According to r²SCAN, an O vacancy near the interface of amorphous Al2O3 on amorphous InGa3Zn2O8 (2.8 Å into the amorphous InGa3Zn2O8 from interface 2, at a site bonded to 3 Ga + 1 Zn) (remark: one site in one model; a lower structure may be missing; the same calculation in HSE06 missed its lab check) has an effective correlation energy U_eff at charge state +1 of -1.30 eV.
According to HSE, a Si vacancy near the interface of SiO2 on Si(001) under 1.5% biaxial tension (7.6 Å into the Si from interface 1, at a site bonded to 4 Si) (remark: one site in one model; this method missed its lab check) has an effective correlation energy U_eff at charge state +1 of 0.43 eV and an effective correlation energy U_eff at charge state 0 of 0.47 eV.
At the HISS level, substitutional N at the O site in low-density amorphous InGaZnO4 (ρ = 5.24 g/cm³) (at an O site originally bonded to Zn at 2.02 Å, Zn at 2.04 Å, In at 2.22 Å, In at 2.23 Å) (remark: a learned potential made the glass; not checked against measurements, and a related check on crystals missed; a single hole may be bound too weakly; one site in one model; includes a lasting rearrangement of the glass) shows an effective correlation energy U of 0.01 eV.
According to DD-PBE0, self-trapped holes (a peroxide at charge +2) in amorphous In-Ga-Zn oxide (In:Ga:Zn = 2:1:2) (on atoms within a few Å of an O site at the top of the valence band, originally bonded to In at 2.02 Å, In at 2.08 Å, Zn at 2.14 Å) (remark: a learned potential made the glass; not checked against measurements, and a related check on crystals missed; a single hole may be bound too weakly; one site in one model; includes a lasting rearrangement of the glass) has an effective correlation energy U of -0.92 eV.
According to HSE, a C dangling bond (backed by three Si, a C adatom over a second-layer C) near the interface of SiO2 on the polar faces of 4H-SiC (model 2) (0.4 Å into the amorphous SiO2 from interface 1, the Si face, (0001), of 4H-SiC against SiO2) (remark: one site in one model; this method missed its lab check) has an effective correlation energy U_eff at charge state 0 of 0.85 eV.
According to DD-PBE0, (O2)_i in amorphous In–Ga–Zn–O (In:Ga:Zn = 3:1:1) (at a site beside a void where it rests at charge 0 as a triplet O2 molecule, with O bonded to no metal, and O bonded to no metal) (remark: a learned potential made the glass; not checked against measurements, and a related check on crystals missed; one site in one model) has an effective correlation energy U of 0.57 eV.
According to HSE, N on O's site in amorphous Ga-Zn oxide (Ga:Zn = 1:5) (at an O site originally bonded to Ga at 1.81 Å, Zn at 1.86 Å, Zn at 1.92 Å) (remark: a learned potential made the glass; not checked against measurements, and a related check on crystals missed; a single hole may be bound too weakly; one site in one model; includes a lasting rearrangement of the glass) has an effective correlation energy U of -0.18 eV.
At the HSE level, a Si dangling bond (backed by three Si, a centre of the Pb family) near the interface of SiO2 on Si0.75Ge0.25(110) strained to Si (0.8 Å into the Si0.75Ge0.25 from interface 2) (remark: one site in one model; this method failed its lab check on Si and SiC) shows an effective correlation energy U_eff at charge state 0 of 0.90 eV.
At the HSE06 (relaxed in HSE06) level, O interstitial in an amorphous In-Zn mixed oxide (In:Zn = 1:3 by moles of metal) (at a site where it rests at charge 0 as a peroxide ion, with O bonded to Zn at 1.94 Å, Zn at 2.09 Å, In at 2.42 Å, and O bonded to Zn at 2.01 Å, In at 2.16 Å, Zn at 2.50 Å) (remark: a learned potential made the glass; not checked against measurements, and a related check on crystals missed; one site in one model) shows an effective correlation energy U of -0.48 eV.
According to HSE06 (relaxed in HSE06), N on O's site in amorphous Ga-Zn oxide (Ga:Zn = 1:2) (at an O site originally bonded to Ga at 1.89 Å, Zn at 1.96 Å, Zn at 2.01 Å, Zn at 2.02 Å) (remark: a learned potential made the glass; not checked against measurements, and a related check on crystals missed; one site in one model) has an effective correlation energy U of -0.23 eV.
According to r²SCAN, the O2 interstitial in amorphous In-Ga oxide with a cation ratio of In:Ga = 1:1 (at a site beside a void where it rests at charge 0 as a triplet O2 molecule, with O bonded to no metal, and O bonded to no metal) (remark: a learned potential made the glass; not checked against measurements, and a related check on crystals missed; one site in one model) has an effective correlation energy U of 0.06 eV.
According to HSE, interstitial H near the interface of Si3N4 on the polar faces of Al0.25Ga0.75N (5.8 Å into the Al0.25Ga0.75N from interface 2, the N face, (000-1), of Al0.25Ga0.75N against Si3N4, bonded to 1 N at charge +1, bonded to 3 Al at charge -1) (remark: one site in one model; the H stays a proton, with its electrons on the stack's own atoms; its depth differs with its charge; this method missed its lab check) has an effective correlation energy U_eff at charge state 0 of -2.80 eV.